{"compound": "gold (100)/monolayer gallium selenide contact", "method": "r2SCAN+rVV10 with HSE06 band edges", "remark": "this method failed a lab check: a barrier's change between two contacts, against spectra", "barrier height ΦBn [eV]": 0.979, "barrier height ΦBp [eV]": 2.009}
{"compound": "tetragonal lanthanum oxychloride (001) on zircon-type zirconium silicate (110)", "method": "r2SCAN+rVV10", "W_sep [J m⁻²]": 0.29, "minimum atom–atom distance between film and substrate [Å]": 2.69, "dipole-induced potential shift at the interface [eV]": -0.46}
{"compound": "crystalline nickel on top of amorphous alumina", "method": "DFT (r2SCAN)", "remark": "a learned potential made the glass; this method failed its lab check", "eWF [eV]": 4.856}
{"compound": "tetragonal zinc tin phosphide (100) on top of chalcopyrite magnesium germanium phosphide (001)", "method": "r2SCAN+rVV10 with dielectric-dependent hybrid r2SCAN band edges", "remark": "not checked against measurements", "VBO (ZnSnP2 relative to MgGeP2) [eV]": 0.41, "CBO (ZnSnP2 relative to MgGeP2) [eV]": -0.07}